Computed values

Compound, Symmetry, Case, Method, Remark, Result
Na2PbMnCl6, R3, "Br substituting for Cl (site 1 of 2), 1 in 24", LDA, doubtful: it includes the strain energy of another functional's geometry, substitution energy 0.26 eV
Hf3Cu4Si2, P-62m, "Ag substituting for Cu (12-fold site), 1 in 12", HISS, -, density of states within about 0.4 eV of the Fermi level 0.248 states/eV per atom
CoCr2Te4, "C2/m, No. 12", -, r2SCAN+rVV10, doubtful: it includes the strain energy of another functional's geometry, energy of formation -0.34 eV/atom
Mo2TaW, -, "(010) film, thickness ≈ 9 Å, indices referred to the ordered cell, Nb substituted for the outermost Mo", LDA, -, work function 4.86 eV
CFe2Ge2LaY, "Cm, No. 8", "neutral H interstitial, supercell of 28 atoms", r2SCAN, -, largest shift of a host atom 0.115 Å
AgAs4Cu3La2, "P-4m2, No. 115", -, r2SCAN, -, lattice constant a 4.422 Å; lattice constant c 9.872 Å
NiZn3Zr4 (110) surface, "P4/mmm, No. 123", 11.5 Å slab, SevenNet-0 (machine-learned potential), -, surface energy 1.46 J/m2
RbK3Cl8, P1, -, HSEsol, doubtful: it includes the strain energy of another functional's geometry, energy of mixing from KCl2 and RbCl2 in the C2/m structure 2.926 meV/atom
Al5SrZn2 (100) surface, "Immm, No. 71", 10.4 Å slab, vdW-DF, -, work function 3.41 eV
ClCuSe2, "P21/c, No. 14", "sheet, 3 layers thick", r2SCAN+D3(BJ), -, ionization energy 5.70 eV
BiBrCaS2 (100) surface, "C2/m, No. 12", 13.2 Å slab, vdW-DF3-opt2, doubtful: it includes the strain energy of another functional's geometry, surface energy 0.46 J/m2
Y3Pt2Cd4, C2/m, -, LDA, -, density of states within about 0.4 eV of the Fermi level 0.463 states/eV per atom
Pd5S, P-1, -, PBEsol, -, density of states within about 0.4 eV of the Fermi level 0.864 states/eV per atom; shear modulus (Hill average) 45.94 GPa; Young's modulus (Hill average) 127.0 GPa; Poisson's ratio (Hill average) 0.382; longitudinal speed of sound in a polycrystal 4.720 km/s; transverse speed of sound in a polycrystal 2.060 km/s
Co3IrRu, -, "(010) film, thickness ≈ 7 Å, indices referred to the ordered cell, Rh substituted for the outermost Co", LDA, -, net moment 0.17 μB/atom
HfSi4Ge2C7, Cm, -, PET-OMAD-S (machine-learned potential), -, bulk modulus 188 GPa
In2IrRh, "Fm-3m, No. 225", -, PET-MAD-S 1.6 (machine-learned potential), -, shear modulus (Hill average) 44.39 GPa; Young's modulus (Hill average) 121.6 GPa; elastic constant C11 179.4 GPa; elastic constant C12 144.4 GPa; elastic constant C44 81.26 GPa; Poisson's ratio (Hill average) 0.370
Au8Ti, "I4/mmm, No. 139", "Pt dopant on an Au site (next to 11 Au and 1 Ti), 1 out of 24", r2SCAN, -, substitution energy -0.26 eV
ScTe2, "C2/m, No. 12", "Ti dopant on a Sc site, 1 out of 10", HSE06, -, substitution energy 1.27 eV
AlCo2Zr2, "P4/mbm, No. 127", -, PBEsol+DMFT, -, largest lasting moment of a d shell in the paramagnet 0.192 μB; largest instantaneous moment of a d shell 1.428 μB; mass enhancement of the quasiparticles 1.250
Mn7Zr6 (10-11) surface, "R-3m, No. 166", 12.5 Å slab, HSE06, -, density of states within about 0.2 eV of the Fermi level 0.667 states/eV per atom
AsIn3NSb, "Imm2, No. 44", "Cd dopant on an In site (site 1 of 3), 1 out of 15", r2SCAN+SOC, -, density of states within about 0.4 eV of the Fermi level 0.136 states/eV per atom
MoSTe, "P63mc, No. 186", "P dopant on a S site, 1 out of 8", rev-vdW-DF2, doubtful, substitution energy 1.47 eV
CF2LuSc, "C2/m, No. 12", -, PBEsol, -, energy of formation -2.45 eV/atom
MoMn2Al, -, "(110) film, about 8 Å thick, with Ga for the outermost Al", r2SCAN, doubtful, work function 4.67 eV